## Ga<sub>2</sub>O<sub>3</sub> in the amorphous phase, Ga atom (neighbours O at 1.84, 1.89, 1.91 and 1.94 Å; nearest metal Ga at 2.72 Å; 1.71 Å from the defect) at an O vacancy (charge +1; the missing O was bonded to 3 Ga; nearest metals Ga at 1.7 Å, Ga at 1.7 Å, Ga at 2.5 Å, Ga at 3.1 Å and Ga at 3.1 Å)
r2SCAN meta-GGA results
remark: not checked against measurements; a learned potential made the glass; this method's Ga and In couplings were 30 to 70% too small in two measured radicals; the isotropic part lacks core polarization; this form is never the stable one in HSE06
A<sub>iso</sub>(⁶⁹Ga): 824 MHz
⁶⁹Ga principal hyperfine coupling (smallest in magnitude): 784 MHz
⁶⁹Ga HFC tensor principal value of intermediate magnitude: 789 MHz
principal ⁶⁹Ga hyperfine coupling constant of largest magnitude: 898 MHz

## amorphous In-Ga-O with In:Ga = 1:5, Ga atom (neighbours O at 1.83, 1.86, 2.02 and 2.10 Å; nearest metal Ga at 2.97 Å; 3.67 Å from the defect) at an O vacancy (charge +1; the missing O was bonded to 3 Ga; nearest metals Ga at 1.8 Å, Ga at 1.8 Å, Ga at 2.0 Å, Ga at 3.3 Å and Ga at 3.5 Å)
r2SCAN meta-GGA results
remark: not checked against measurements; a learned potential made the glass; this method's Ga and In couplings were 30 to 70% too small in two measured radicals; the isotropic part lacks core polarization; this form is never the stable one in HSE06
A<sub>iso</sub>(⁶⁹Ga): 202 MHz
⁶⁹Ga principal hyperfine coupling (smallest in magnitude): 197 MHz
⁶⁹Ga HFC tensor principal value of intermediate magnitude: 197 MHz
principal ⁶⁹Ga hyperfine coupling constant of largest magnitude: 212 MHz

## amorphous In-Ga-Zn oxide (In:Ga:Zn = 1:3:2), Ga atom (neighbours O at 1.87, 1.88 and 1.89 Å; nearest metal Zn at 2.90 Å; 1.75 Å from the defect) with the most spin in its sphere at an O vacancy (charge +1; the missing O was bonded to 2 Ga and 2 Zn; nearest metals Zn at 1.6 Å, Ga at 1.8 Å, Ga at 2.3 Å, Zn at 2.4 Å and Ga at 3.4 Å)
r2SCAN meta-GGA results
remark: not checked against measurements; a learned potential made the glass; this method's Ga and In couplings were 30 to 70% too small in two measured radicals; the isotropic part lacks core polarization; this form is never the stable one in HSE06
A<sub>iso</sub>(⁶⁹Ga): 2212 MHz
⁶⁹Ga principal hyperfine coupling (smallest in magnitude): 2147 MHz
⁶⁹Ga HFC tensor principal value of intermediate magnitude: 2151 MHz
principal ⁶⁹Ga hyperfine coupling constant of largest magnitude: 2338 MHz

## amorphous Ga-Zn-O with Ga:Zn = 1:5, metal with the most spin at an O vacancy holding one H (charge 0; with one electron trapped on metals)
HSE06 on r2SCAN geometries results
remark: not checked against measurements; a learned potential made the glass; this method's Ga and In couplings were 30 to 70% too small in two measured radicals; the isotropic part lacks core polarization; such forms are almost never the stable ones; some sites may ionize in a larger cell; some sites aren't minima in HSE06
isotropic ⁶⁹Ga hyperfine coupling (mean over 6 sites where that is Ga): 1660 MHz
isotropic ⁶⁹Ga hyperfine coupling (lowest of 6 sites where that is Ga): 1118 MHz
isotropic ⁶⁹Ga hyperfine coupling (highest of 6 sites where that is Ga): 2228 MHz
scatter (1σ) of the isotropic ⁶⁹Ga hyperfine coupling (over 6 sites where that is Ga): 407 MHz

## low-density amorphous InGaZnO<sub>4</sub> (4.75 g/cm³), Ga atom (neighbours O at 1.83, 1.83, 1.84 and 1.86 Å; nearest metal In at 2.98 Å; 3.48 Å from the defect) at interstitial H (charge 0; as H on metal; nearest metals Zn at 1.6 Å, Ga at 3.5 Å, Ga at 4.1 Å, Ga at 4.2 Å and In at 4.4 Å)
r2SCAN meta-GGA results
remark: a learned potential made the glass; this method's Ga and In couplings were 30 to 70% too small in two measured radicals; the isotropic part lacks core polarization; this form is never the stable one in HSE06
A<sub>iso</sub>(⁶⁹Ga): -35.9 MHz
⁶⁹Ga principal hyperfine coupling (smallest in magnitude): -33.5 MHz
⁶⁹Ga HFC tensor principal value of intermediate magnitude: -36.3 MHz
principal ⁶⁹Ga hyperfine coupling constant of largest magnitude: -37.7 MHz

## amorphous Ga-Zn-O with Ga:Zn = 5:1, Ga atom (neighbours O at 1.81, 1.84, 1.85 and 1.91 Å; H at 2.04 Å; nearest metal Zn at 3.04 Å; 2.04 Å from the defect) at interstitial H (charge 0; as H on metal; nearest metals Ga at 2.0 Å, Ga at 2.1 Å, Ga at 2.3 Å, Ga at 2.5 Å and Ga at 3.0 Å)
HSE06 on r2SCAN geometries results
remark: a learned potential made the glass; this method's Ga and In couplings were 30 to 70% too small in two measured radicals; the isotropic part lacks core polarization; this form is never the stable one in HSE06
A<sub>iso</sub>(⁶⁹Ga): -131 MHz
⁶⁹Ga principal hyperfine coupling (smallest in magnitude): -121 MHz
⁶⁹Ga HFC tensor principal value of intermediate magnitude: -134 MHz
principal ⁶⁹Ga hyperfine coupling constant of largest magnitude: -137 MHz

## amorphous mixed oxide of indium, gallium and zinc in the atomic proportions 1:4:1, metal with the most spin at an O vacancy (charge +1)
r2SCAN meta-GGA results
remark: not checked against measurements; a learned potential made the glass; this method's Ga and In couplings were 30 to 70% too small in two measured radicals; the isotropic part lacks core polarization; such forms are almost never the stable ones; some sites may ionize in a larger cell
isotropic ⁶⁹Ga hyperfine coupling (mean over 23 sites where that is Ga): 1863 MHz
isotropic ⁶⁹Ga hyperfine coupling (lowest of 23 sites where that is Ga): 929 MHz
isotropic ⁶⁹Ga hyperfine coupling (highest of 23 sites where that is Ga): 3405 MHz
scatter (1σ) of the isotropic ⁶⁹Ga hyperfine coupling (over 23 sites where that is Ga): 673 MHz
isotropic ⁶⁹Ga hyperfine coupling (mean over the 19 sites where it's bonded to 3 O): 1837 MHz
isotropic ⁶⁹Ga hyperfine coupling (mean over the 4 sites where it's bonded to 4 O): 1988 MHz

## amorphous In-Ga oxide (In:Ga = 1:2), Ga atom (neighbours O at 1.83, 1.93, 1.93 and 2.21 Å; H at 1.61 Å; nearest metal Ga at 3.03 Å; 1.61 Å from the defect) at an O vacancy holding one H (charge 0; as H on metal; the missing O was bonded to 1 In and 3 Ga; nearest metals Ga at 2.1 Å, In at 2.1 Å, Ga at 2.3 Å, Ga at 2.4 Å and Ga at 3.3 Å)
HSE06 on r2SCAN geometries results
remark: not checked against measurements; a learned potential made the glass; this method's Ga and In couplings were 30 to 70% too small in two measured radicals; the isotropic part lacks core polarization; this form is never the stable one in HSE06
A<sub>iso</sub>(⁶⁹Ga): 734 MHz
⁶⁹Ga principal hyperfine coupling (smallest in magnitude): 709 MHz
⁶⁹Ga HFC tensor principal value of intermediate magnitude: 709 MHz
principal ⁶⁹Ga hyperfine coupling constant of largest magnitude: 785 MHz

## amorphous Ga-Zn-O with Ga:Zn = 1:1, Ga atom (neighbours O at 1.85, 1.85 and 1.85 Å; nearest metal Zn at 3.01 Å; 2.0 Å from the defect) with the most spin in its sphere at an O vacancy (charge +1; the missing O was bonded to 3 Ga; nearest metals Ga at 1.8 Å, Ga at 2.0 Å, Ga at 2.1 Å, Zn at 3.3 Å and Zn at 3.6 Å)
r2SCAN meta-GGA results
remark: not checked against measurements; a learned potential made the glass; this method's Ga and In couplings were 30 to 70% too small in two measured radicals; the isotropic part lacks core polarization; this form is never the stable one in HSE06
A<sub>iso</sub>(⁶⁹Ga): 2089 MHz
⁶⁹Ga principal hyperfine coupling (smallest in magnitude): 2017 MHz
⁶⁹Ga HFC tensor principal value of intermediate magnitude: 2019 MHz
principal ⁶⁹Ga hyperfine coupling constant of largest magnitude: 2233 MHz